{"compound": "WMoN", "space_group": "R3m, #160", "method": "r²SCAN", "electronic DOS in a window of about ±0.2 eV centered on the Fermi energy [states/eV per atom]": 0.506, "Fermi-surface average of v_F [10⁵ m/s]": 4.147}
{"compound": "InGa4AlSb6", "space_group": "P3m1", "system": "neutral Ga vacancy (site 1 of 4), 36-atom cell", "method": "GGA-PBE", "maximum spin magnetic moment on a single atom [μB]": 0.069}
{"compound": "Bi4O4TeSe", "space_group": "Cmmm, #65", "method": "r²SCAN", "density ρ [g/cm^3]": 9.386, "average nearest-neighbor distance [angstrom]": 2.541, "a [angstrom]": 5.582, "b [angstrom]": 12.56, "cell length c [angstrom]": 5.583, "avg. distance from Se to its 20 NNs [angstrom]": 3.622}
{"compound": "body-centered cubic Mo", "system": "point defect O_{i}[0], vs. pure elements, 54 atoms/cell", "method": "GGA-PBEsol", "remark": "doubtful", "defect formation enthalpy ΔH_f [eV]": -0.12}
{"compound": "GaB6As", "space_group": "C2", "system": "neutral As interstitial, 32-atom cell", "method": "r²SCAN", "max. displacement of host atoms [angstrom]": 1.948}
{"compound": "YPdGe", "space_group": "F-43m", "method": "r²SCAN", "electronic DOS in a window of about ±0.2 eV centered on the Fermi energy [states/eV per atom]": 1.011, "Fermi-surface average of v_F [10⁵ m/s]": 3.003}
{"compound": "NbVO5", "space_group": "Cm, #8", "method": "DFT-LDA", "computed largest spacing between adjacent energy levels near the Fermi level [eV]": 1.554, "computed electronic gap between occupied and empty levels [eV]": 1.554}
{"compound": "CuSn4", "space_group": "Ccce, #68", "method": "DFT-LDA", "remark": "doubtful: it includes the strain energy of another functional's geometry", "E_f [eV/atom]": 0.08}
{"compound": "CoNiSi4", "space_group": "P4/mmm, #123", "system": "point defect V_{Ni}[0], (001)-oriented, in-plane biaxial strain of -2%, supercell size 24 atoms", "method": "PW91", "electronic DOS in a window of about ±0.4 eV centered on the Fermi energy [states/eV per atom]": 0.241}
{"compound": "W2MoSi6", "space_group": "C222, #21", "method": "PET-OMat-S (machine-learned potential)", "bulk modulus K [GPa]": 208}
{"compound": "InAlS3", "space_group": "R32", "system": "Zn substituting for In, 1 in 6", "method": "GGA-PBE", "remark": "doubtful", "total magnetization of the cell [μB]": 1}
{"compound": "GaAlS3", "space_group": "C2/m, #12", "system": "point defect Al_{i}[0], periodic cell with 30 atoms", "method": "GGA-PBE", "max. displacement of host atoms [angstrom]": 2.027}